Calculated properties

With r2SCAN, we obtain for amorphous Si40Ge28W24Ti8 oxide (remark: a learned potential made the glass) a static relative permittivity of 5.850.

Calculations on amorphous Ge26In19Se55 with r2SCAN (remark: a learned potential made the glass) yield a static relative permittivity of 22.026.

Calculations on amorphous Si50Li32Al18 oxide with r2SCAN (remark: a learned potential made the glass) yield a static relative permittivity of 6.075.

With r2SCAN+rVV10, we obtain for Se0.56Te0.31As0.13 glass (remark: a learned potential made the glass) a static relative permittivity of 22.9.

Calculations on Hf0.76Ti0.13La0.11O1.94 glass with r2SCAN (remark: a learned potential made the glass) yield a static relative permittivity of 21.112.

Calculations on Zn0.7Mg0.25In0.05O1.03 glass with r2SCAN (remark: a learned potential made the glass) yield a static relative permittivity of 11.479.

Calculations on hafnium magnesium oxynitride glass (Mg/(Hf+Mg) = 0.07, N/(N+O) = 0.23) with r2SCAN (remark: a learned potential made the glass) yield a static relative permittivity of 21.760.

Calculations on silicon-boron-nitrogen-hydrogen glass (22 at.% Si, 27 at.% B, 27 at.% N and 24 at.% H, mass density 2.616 g cm⁻³) with r2SCAN (remark: a learned potential made the glass) yield a static relative permittivity of 9.648.

Calculations on Ti0.91Si0.09Ox glass with r2SCAN (remark: a learned potential made the glass) yield a static relative permittivity of 29.819.

Calculations on Zr0.3Hf0.25Si0.25Mg0.2O1.8 glass with r2SCAN (remark: a learned potential made the glass) yield a static relative permittivity of 13.823.

Calculations on amorphous Ta88Lu12 oxide with r2SCAN (remark: a learned potential made the glass) yield a static relative permittivity of 20.084.

Calculations on amorphous Ge34Si23Se43 with r2SCAN (remark: a learned potential made the glass) yield a static relative permittivity of 14.002.

With r2SCAN, we obtain for amorphous Ti64Si36 oxide (remark: a learned potential made the glass) a static relative permittivity of 13.533.

With r2SCAN, we obtain for Y0.58Ta0.42O1.92 glass (remark: a learned potential made the glass) a static relative permittivity of 19.462.

Calculations on Se0.44Ge0.31Si0.13In0.12 glass with r2SCAN (remark: a learned potential made the glass) yield a static relative permittivity of 20.171.

With r2SCAN, we obtain for Si0.61Sr0.21Ge0.18O1.79 glass (remark: a learned potential made the glass) a static relative permittivity of 6.335.